First-principles data

Q: What does HSEsol give for W4S3Se5 (P3m1) (P3m1 order with 25% unlike pairs)?
A: The computed electronic band gap is 1.12 eV.

Task: estimate the HSE06@PBE result for Pt2HfSe6 (C2/m, no. 12).
Answer: computed electronic band gap 0.55 eV